DFT results

We ran HSE06 on r2SCAN geometries on an O atom (bonded to 1 In and 2 Ga; 3.19 Å from the defect) at an O vacancy (charge +2; the missing O was bonded to 1 In, 2 Ga and 1 Zn; nearest metals Ga at 2.2 Å, Ga at 2.2 Å, In at 2.3 Å, Zn at 2.7 Å and In at 3.3 Å) in InGaZnO4 in the amorphous state (remark: such values missed their lab check; a learned potential made the glass) and found that its quadrupole coupling C_Q of ¹⁷O is 5.22 MHz.